{"compound": "Ni3PdGe2Si2", "space_group": "#6", "method": "PBEsol", "mean distance from Ni to its 10 nearest neighbours [Å]": 2.542, "mean distance from Pd to its 10 nearest neighbours [Å]": 2.596}